Computed values

Hf3Zr2C2N3 (Cm), neutral nitrogen on the carbon site (next to 6 Hf), 30-atom simulation cell, with respect to the elemental phases
functional: r2SCAN meta-GGA
E_form: -1.4 eV